Simulation summary

Cu2GeTe3(101)/Cu2MgSiSe4(110) junction by r2SCAN+rVV10 (remark: this method failed a lab check: work of separation) => work of separation W_sep 0.412 J/m^2
LaCu2(10-11)/ZnV2O6(10-1) junction by r2SCAN+rVV10 (remark: this method failed a lab check: work of separation) => work of separation W_sep 2.24 J/m^2